Calculated properties

orthorhombic SbSBr in Pnma, orthorhombic
functional: r2SCAN+D4
net spin moment: 0.00 μB/atom